First-principles data

Crystal & Space group & Method & Remark & Result \\
\hline
ScNiGe & Pnma & DFT (r2SCAN) & - & ħω_ph at 50% of cumulative ρ(77 K) 15 meV \\
HoBi₂O₄Cl & P4/mmm & DFT (r2SCAN) & - & root-mean-square displacement of Ho along one axis at 298 K 0.075 Å; root-mean-square displacement of Bi along one axis at 298 K 0.074 Å; root-mean-square displacement of O along one axis at 298 K 0.084 Å; root-mean-square displacement of Cl along one axis at 298 K 0.130 Å \\
Ca3AsN & Pm-3m & DFT (r2SCAN) & - & low-frequency dielectric constant 31.5 \\
Cd₄Al₆MoO₁₆ & I-43m & DFT (r2SCAN) & signs depend on the cell's orientation & electronic contribution to the electro-optic coefficient r41 -0.29 pm/V \\